Calculated properties

r2SCAN+DMFT at 600 K with a fixed double counting run on DyZr3Ir2 (Pmc21) finished: relative change in ρ at one-tenth of the assumed scattering rate = 87 %